DFT results

## TaP (tantalum phosphide) (P-62m, No. 189)
DFT (PBE) results
volume: 18 Å³/atom

## rock-salt zirconium nitride (Fm-3m, No. 225)
rev-vdW-DF2 results
remark: without LO-TO splitting
highest zone-center phonon: 494 cm-1